DFT results

the gas-phase addition of CH3OH to CrO2Cl2 to form Cr(OHCH2O)(OH)Cl2 was studied in ωB97X-D3(BJ), where its H···C separation in the product after cleavage of this bond equals 4.14 Å, its MBO(H···C) for the cleaved bond in the product equals 0.00, its distance between the newly bonded H and O atoms in the product equals 0.97 Å, its Mayer bond order of the new H-O bond in the product equals 0.92, its distance between the newly bonded C and O atoms in the product equals 1.40 Å and its Mayer bond order of the new C-O bond in the product equals 0.94.